Compound  Symmetry  Functional  Result
rhombohedral uranium plutonium oxide UPu₆O₁₂  #148  DFT-r2SCAN  net magnetization 1.21 T; spin polarization P at the Fermi energy 100 %
tetragonal Fe₄NiRh₃ intermetallic  #139  DFT-r2SCAN  net magnetization 1.88 T; spin polarization P at the Fermi energy -72 %
monoclinic EuCl₃·6H₂O  #13  r2SCAN+rVV10  net magnetization 0.29 T
monoclinic rubidium americium oxide Rb₃AmO₄  #13  DFT-r2SCAN  net magnetization 0.29 T